r2SCAN+D4 gives a (100)-oriented surface of orthorhombic Zn2CdS3 in Imm2 (3.9 Å thick film) an electron affinity of 3.33 eV.
r2SCAN+D3(BJ) predicts that a (110)-oriented surface of cubic BiAgSr in F-43m (7.5 Å thick film) has an electron affinity of 3.28 eV.
HSE12s predicts that a (010)-oriented surface of monoclinic GaInTe3 in Cc (6.4 Å thick film) has an electron affinity of 4.47 eV.
r2SCAN meta-GGA gives a (10-10)-oriented surface of hexagonal TlBaSb in P6_3mc (12.6 Å thick film) an electron affinity of 2.78 eV.